| Crystal | Space group | Case | Method | E_vac − EF [eV] |
|---|---|---|---|---|
| SrSn | Cmcm | (010) surface | r2SCAN | 2.01 |